crystal; symmetry; functional; result
Sc4GeTe2Se; P2/m; DFT (r2SCAN); "imaginary part of the interband dielectric function at 3 eV 7.9; imaginary part of the interband dielectric function at 5 eV 7.8"
AlCo2Mg3La2; Cm; DFT (r2SCAN); "imaginary part of the interband dielectric function at 0.5 eV 58; imaginary part of the interband dielectric function at 0.75 eV 30; imaginary part of the interband dielectric function at 1 eV 26; imaginary part of the interband dielectric function at 1.25 eV 22; imaginary part of the interband dielectric function at 1.5 eV 20; imaginary part of the interband dielectric function at 2 eV 19"
C14 Be2Fe; P6_3/mmc; DFT (r2SCAN); "imaginary part of the interband dielectric function at 3 eV 16; imaginary part of the interband dielectric function at 5 eV 6.9"
AuCu4Pd15; P4/mmm; DFT (r2SCAN); "imaginary part of the interband dielectric function at 3 eV 9.4; imaginary part of the interband dielectric function at 5 eV 5.4"
Sn3Rh4Ca2Ge; P-4m2; DFT (r2SCAN); "imaginary part of the interband dielectric function at 3 eV 7.3; imaginary part of the interband dielectric function at 5 eV 5.7"
SrGaGe; P3m1; DFT (r2SCAN); "imaginary part of the interband dielectric function at 3 eV 13; imaginary part of the interband dielectric function at 5 eV 7.1"
InCuSm; P-62m; DFT (r2SCAN); "imaginary part of the interband dielectric function at 3 eV 15; imaginary part of the interband dielectric function at 5 eV 7.1"
ZnRh4La2Ge3; P-4m2; DFT (r2SCAN); "imaginary part of the interband dielectric function at 0.5 eV 67; imaginary part of the interband dielectric function at 0.75 eV 44; imaginary part of the interband dielectric function at 1 eV 37; imaginary part of the interband dielectric function at 1.25 eV 25; imaginary part of the interband dielectric function at 1.5 eV 22; imaginary part of the interband dielectric function at 2 eV 17"
Ru2TiHf; Fm-3m; DFT (r2SCAN); "imaginary part of the interband dielectric function at 0.5 eV 36; imaginary part of the interband dielectric function at 0.75 eV 24; imaginary part of the interband dielectric function at 1 eV 23; imaginary part of the interband dielectric function at 1.25 eV 21; imaginary part of the interband dielectric function at 1.5 eV 22; imaginary part of the interband dielectric function at 2 eV 30"
Y2MnSi; Amm2; DFT (r2SCAN); "imaginary part of the interband dielectric function at 3 eV 10; imaginary part of the interband dielectric function at 5 eV 7.1"
AuCoSc2; P4/mmm; DFT (r2SCAN); "imaginary part of the interband dielectric function at 0.5 eV 13; imaginary part of the interband dielectric function at 0.75 eV 20; imaginary part of the interband dielectric function at 1 eV 36; imaginary part of the interband dielectric function at 1.25 eV 15; imaginary part of the interband dielectric function at 1.5 eV 14; imaginary part of the interband dielectric function at 2 eV 12"
Ga2AuPt; C2/m; DFT (r2SCAN); "imaginary part of the interband dielectric function at 0.5 eV 31; imaginary part of the interband dielectric function at 0.75 eV 19; imaginary part of the interband dielectric function at 1 eV 13; imaginary part of the interband dielectric function at 1.25 eV 14; imaginary part of the interband dielectric function at 1.5 eV 14; imaginary part of the interband dielectric function at 2 eV 13"